AFQMC on the volume (with the RPA's size correction) gives monoclinic Ba2O2F2 (C2/m) a bulk modulus by AFQMC of 70 GPa, a volume by AFQMC of 17.89 Å³ per atom and a correction by AFQMC to the volume of -0.7 %.